| Compound | System | Theory | Remark | Intrinsic-atomic-orbital (IAO) charge of O (ground state) [e] |
|---|---|---|---|---|
| amorphous Al2O3 on β-Ga2O3(-201) | O atom (bonded to 1 H at 0.97 Å and 3 Ga at 1.92 to 2.21 Å; bonded to the added H; 5.8 Å into the β-Ga2O3 from the interface) at an O vacancy with added 2 H (charge +2; 2.4 Å into the β-Ga2O3 from the interface) in a stack | HSE06 | one small model of the interface; the glass has partly ordered | -0.66 |
| non-crystalline SiO$_2$ layer over a non-crystalline InGaZnO$_4$ underlayer | O atom (bonded to 1 H at 1.00 Å, 1 Ga at 1.86 Å and 2 Zn at 2.13 to 2.28 Å; bonded to the added H; 6.8 Å into the amorphous InGaZnO4 from the interface) at W on Ga's site with added H (charge +4; 6.8 Å into the amorphous InGaZnO4 from the interface) in a stack | HSE06 | one small model of the interface; includes a wider rearrangement of the stack; an unsure alignment | -0.90 |
| non-crystalline HfO$_2$ layer over a non-crystalline InGaZnO$_4$ underlayer | O atom (bonded to 1 Zn at 1.91 Å and 2 In at 2.04 to 2.14 Å; 5.2 Å from the defect's centre; 5.3 Å into the amorphous InGaZnO4 from the interface) at a Ga vacancy with added 2 H (charge +2; spin moment 1 μB; 2.3 Å into the amorphous InGaZnO4 from the interface) in a stack | HSE06 | one small model of the interface; includes a wider rearrangement of the stack; atoms move off their sites | -1.00 |
| HfO2/SiO2 on Si(001) | O atom (bonded to 1 Si at 1.58 Å and 1 Hf at 2.04 Å with an angle of 128°; 2.3 Å from the defect's centre; 0.3 Å into the amorphous HfO2 from the SiO2/HfO2 interface nearest the channel's upper face) at an O vacancy (charge +2; 0.1 Å into the amorphous SiO2 from the SiO2/HfO2 interface nearest the channel's upper face) in a stack | HSE06 | one small model of the interface; includes a wider rearrangement of the stack | -0.87 |
| Al$_2$O$_3$ on (0001) Al$_{0.25}$Ga$_{0.75}$N | O atom (bonded to 3 Al at 1.79 to 1.83 Å; 3.2 Å from the defect's centre; 2.9 Å into the amorphous Al2O3 from the interface at the Ga face (0001) of Al0.25Ga0.75N) at a Ga dangling bond (backed by three N) with added F (charge 0; 0.2 Å into the Al0.25Ga0.75N from the interface at the Ga face (0001) of Al0.25Ga0.75N) in a stack | HSE06 | one small model of the interface; the glass has partly ordered | -0.89 |
| Hf$_{0.5}$Zr$_{0.5}$O$_2$/SiO$_2$/Si(001) | O atom (bonded to 1 Si at 1.65 Å, 1 Hf at 2.14 Å and 1 Zr at 2.25 Å; 2.8 Å from the defect's centre; 0.8 Å into the amorphous SiO2 from the SiO2/Hf0.5Zr0.5O2 interface nearest the channel's lower face) at an O vacancy (charge 0; 0.1 Å into the amorphous SiO2 from the SiO2/Hf0.5Zr0.5O2 interface nearest the channel's lower face) in a stack | HSE06 | one small model of the interface | -0.85 |
| non-crystalline HfO$_2$ layer over a non-crystalline SiO$_2$ underlayer | O atom (bonded to 4 Hf at 2.11 to 2.69 Å; 2.5 Å from the defect's centre; 2.7 Å into the amorphous HfO2 from the interface) at interstitial O (charge 0; 1.8 Å into the amorphous HfO2 from the interface) in a stack | HSE06 | one small model of the interface; includes a wider rearrangement of the stack; atoms move off their sites | -0.82 |
| non-crystalline HfO$_2$ layer over a non-crystalline In$_2$O$_3$ underlayer | O atom (bonded to 4 In at 2.08 to 2.31 Å; 2.1 Å from the defect's centre; 3.2 Å into the amorphous In2O3 from the interface) at an O vacancy (charge +2; 1.3 Å into the amorphous In2O3 from the interface) in a stack | HSE06 | one small model of the interface; includes a wider rearrangement of the stack | -0.82 |
| SiO$_2$/Si(110) stack | O atom (bonded to 2 Si at 1.62 to 1.66 Å with an angle of 155°; 2.9 Å from the defect's centre; 0.4 Å into the amorphous SiO2 from the interface) at a Si dangling bond (backed by two O and one Si) with added NH2 (charge 0; 1.7 Å into the amorphous SiO2 from the interface) in a stack | HSE06 | one small model of the interface | -0.91 |
| nitrided SiO$_2$/4H-SiC (polar faces) | O atom (bonded to 2 Si at 1.59 to 1.61 Å with an angle of 137°; 3.7 Å from the defect's centre; 3.1 Å into the amorphous SiO2 from the interface at the Si face (0001) of 4H-SiC) at a Si dangling bond (backed by three C) with added F (charge 0; at the interface at the Si face (0001) of 4H-SiC) in a stack | HSE06 | one small model of the interface | -0.92 |
| amorphous Al2O3 on amorphous InGaZnO4 | O atom (bonded to 1 Ga at 1.97 Å, 1 Zn at 2.09 Å and 2 In at 2.11 to 2.45 Å; 1.2 Å from the defect's centre; 6.8 Å into the amorphous InGaZnO4 from the other interface) at an O vacancy (charge +2; 6.4 Å into the amorphous InGaZnO4 from the interface) in a stack | HSE06 | one small model of the interface; includes a wider rearrangement of the stack; atoms move off their sites; the defect has rebonded away from its first site | -0.90 |
| SiO$_2$/Si$_{0.5}$Ge$_{0.5}$(001) stack with the Si$_{0.5}$Ge$_{0.5}$ coherently strained to silicon | O atom (bonded to 2 Si at 1.63 to 1.65 Å with an angle of 132°; 3.3 Å from the defect's centre; 1.8 Å into the amorphous SiO2 from the interface) at an O vacancy (charge 0; 0.4 Å into the Si0.5Ge0.5 from the interface) in a stack | HSE06 | one small model of the interface; the alloy is an ordered stand-in | -0.91 |
| non-crystalline Al$_2$O$_3$ layer over a non-crystalline SiO$_2$ underlayer | O atom (bonded to 3 Al at 1.74 to 1.91 Å; 3.6 Å from the defect's centre; 1.5 Å into the amorphous Al2O3 from the interface) at an O vacancy with added 2 F (charge 0; 0.2 Å into the amorphous Al2O3 from the interface) in a stack | HSE06 | one small model of the interface | -0.91 |
| non-crystalline Al$_2$O$_3$ layer over a non-crystalline InGaZn$_4$O$_7$ underlayer | O atom (bonded to 3 Al at 1.73 to 2.00 Å; 2.4 Å from the defect's centre; 2.1 Å into the amorphous Al2O3 from the interface) at Zn on Al's site (charge -1; 0.2 Å into the amorphous InGaZn4O7 from the interface) in a stack | HSE06 | one small model of the interface | -0.95 |